Computed values

tetragonal indium aluminum antimonide (InAl₂Sb₃) in I-4m2, no. 119 | DD-r²SCANH | calculated direct band gap 1.522 eV
monoclinic Co-Pt-Ni compound CoPt₂Ni in P2/m, no. 10, -1.2% isotropic strain within the (001) plane | DFT (PBEsol) | lowest optical phonon frequency at Γ (imaginary shown as negative) 69.11 cm-1
Lu2BiSbO6 in R3, +1% biaxial strain in the (0001) plane, other dimensions held | DFT (r2SCAN) (remark: doubtful; without LO-TO splitting) | highest phonon wavenumber at q = 0 (without LO–TO splitting) 693 cm-1
cubic Y-Ti-In-Ga compound YTiInGa in F-43m, no. 216 | SOGGA (remark: not the ground state) | DOS near E_F (about ±0.2 eV) 1.069 states/eV per atom | average Fermi velocity 2.349 10⁵ m/s | spin polarization P close to the Fermi level 52.96 % | maximum local spin moment 0.668 Bohr magnetons
tetragonal lead mercury sulfide (PbHg₃S₄) in I-42m, no. 121 | revTPSS | calculated band gap E_g 1.09 eV
orthorhombic Si₄GeSn₃ in Pmm2, no. 25, under an applied pressure of 1 GPa | GFN1-xTB (tight binding) (remark: without LO-TO splitting) | highest phonon wavenumber at q = 0 (without LO–TO splitting) 488 cm-1
rhombohedral Sc-Pd-Sn compound Sc₂Pd₃Sn₂ in R3m, no. 160 | OFR2 | ΔH_f -0.86 eV/atom
tetragonal TiGeO₄ in I-4m2, no. 119, -1% isotropic strain within the (001) plane | SCAN+rVV10 | strain-induced change in total energy 3.721 meV/atom | mean in-plane stress (negative in compression) -3.521 GPa
trigonal CaSbAsO₆ in P312, no. 149 | DFT (PBEsol) | second-order elastic constant C13 55.01 GPa | second-order elastic constant C33 125.5 GPa | second-order elastic constant C44 46.15 GPa | ν_H 0.279 | longitudinal wave velocity of the polycrystalline aggregate 6.237 km s⁻¹ | aggregate shear-wave velocity V_S 3.452 km s⁻¹
triclinic lanthanum gold sulfide (La₃AuS₆) in P-1, no. 2 | PET-OMat-S (machine-learned potential) (remark: without LO-TO splitting) | highest phonon wavenumber at q = 0 (without LO–TO splitting) 328 cm-1
CdHg4Se2Te3 in R3m | GAM (remark: without LO-TO splitting) | highest phonon wavenumber at q = 0 (without LO–TO splitting) 142 cm-1
monoclinic La₄Se₃SCl₄ in Pm, no. 6, +1.2% isotropic strain within the (001) plane | DFT (r2SCAN) | lowest optical phonon frequency at Γ (imaginary shown as negative) 51.10 cm-1 | mean clamped-ion dielectric constant 6.098 | n_∞ (orientational average) 2.470
triclinic bismuth oxide (Bi₄O₇) in P-1, no. 2, +2% isotropic strain within the (001) plane | DFT (r2SCAN) | lowest optical phonon frequency at Γ (imaginary shown as negative) 41.28 cm-1 | mean clamped-ion dielectric constant 6.017 | n_∞ (orientational average) 2.453
Al5P3Sb2 in R3m | PET-OMAD-S (machine-learned potential) | Hill-averaged shear modulus G_H 32.10 GPa | Hill Young's modulus E_H 83.03 GPa | second-order elastic constant C11 110.5 GPa | second-order elastic constant C12 46.11 GPa | second-order elastic constant C13 39.36 GPa | second-order elastic constant C33 133.0 GPa
tetragonal Ba₂HfS₂Se₂ in I4/mmm, no. 139 | DFT (r2SCAN) | calculated band gap E_g 1.02 eV
fluorite-type PtIn₂, -2.4% isotropic strain within the (111) plane | DFT (PBEsol) | DOS near E_F (about ±0.2 eV) 0.376 states/eV per atom | average Fermi velocity 11.26 10⁵ m/s | strain-induced change in total energy 11.25 meV/atom | mean in-plane stress (negative in compression) -3.316 GPa